Crystal; Functional; Remark; Ec − EF at the interface [eV]; EF − Ev at the interface [eV]
YGa2 (0001) (P6/mmm) on top of strontium metaantimonate (10-11) (P-31m); r2SCAN+rVV10 with HSE06 band edges; this method failed a lab check: a barrier's change between two metals on one substrate; 0.222; 4.63